{"compound": "Pb2SeCTe5", "space_group": "P3m1", "method": "GGA-PBE", "remark": "doubtful: it includes the strain energy of another functional's geometry", "ΔEf [eV/atom]": 0.39}
{"compound": "GeSiC₂", "space_group": "R3m", "method": "PBE+D3(BJ)", "remark": "doubtful: it includes the strain energy of another functional's geometry", "ΔEf [eV/atom]": 0.04}